Formula  System  Theory  Remark  Result
pristine Au(111)  ordered monolayer of the alkyne C10H18 (R-C≡CH → RCC* + ½ H2, R = octyl)  r²SCAN+rVV10 on rev-vdW-DF2 geometries  not checked against measurements; without the herringbone reconstruction; a small difference, which magnifies errors  ΔE$_{rxn}$ per additional molecule for a coverage change from 3.92 to 4.58 nm⁻² (exothermic if negative) -0.4 eV; ΔE$_{rxn}$ per additional molecule for a coverage change from 4.58 to 5.49 nm⁻² (exothermic if negative) -0.4 eV
OH-terminated amorphous HfO$_2$ (6.7 OH nm⁻²)  inhibitor layer of butylamine (bound by BuNH2 + OH* → C4H10N* + H2O), slab cell with a surface area of 1.19 nm²  rev-vdW-DF2//r²SCAN+rVV10  r2SCAN+rVV10 missed its lab check on layers' densities and losses; one patch of a glass that a learned potential made  reaction energy per additional molecule on increasing the coverage from 0 to 0.8 nm⁻² 0.33 eV; reaction energy per additional molecule on increasing the coverage from 0.8 to 1.7 nm⁻² 0.44 eV; reaction energy per additional molecule on increasing the coverage from 1.7 to 2.5 nm⁻² 0.33 eV; reaction energy per additional molecule on increasing the coverage from 2.5 to 3.3 nm⁻² 0.44 eV
methylated a-SiO$_2$ slab modeling SiOCH, bearing 2.8 Si-CH$_3$ groups and 1.4 OH groups per nm²  inhibitor layer of isopropanol (bound by iPrOH + OH* → C3H7O* + H2O), slab cell with a surface area of 1.45 nm²  ωB97M-V//r²SCAN+rVV10  r2SCAN+rVV10 missed its lab check on layers' densities and losses; another form might fill its gaps; one patch of a glass that a learned potential made; the slab may have a lower form; this layer may not form  reaction energy per additional molecule on increasing the coverage from 0 to 0.7 nm⁻² -0.33 eV; reaction energy per additional molecule on increasing the coverage from 0.7 to 1.4 nm⁻² 0.89 eV
bare Mo(110) surface  inhibitor layer of N,N-dimethylaniline (bound by PhNMe2 → C8H10N* + ½ H2), slab cell with a surface area of 1.54 nm²  optB88-vdW//r²SCAN+rVV10  r2SCAN+rVV10 missed its lab check on layers' densities and losses; its electronic state is in doubt  reaction energy per additional molecule on increasing the coverage from 2 to 2.6 nm⁻² 0.72 eV